An O atom (bonded to 1 In and 3 Zn; 3.61 Å from the defect) at interstitial H (charge -1; as a hydroxyl; nearest metals In at 2.5 Å, In at 2.5 Å, In at 2.8 Å, Zn at 2.8 Å and In at 3.0 Å) in a-InGaZnO4 (cooling rate 270 K/ps) was studied in HSE06 on r²SCAN geometries (remark: such values missed their lab check; a learned potential made the glass; metals trap two of the electrons, and in HSE06 such forms are almost never as stable as charge +1), where its quadrupole coupling C_Q of ¹⁷O equals 1.41 MHz.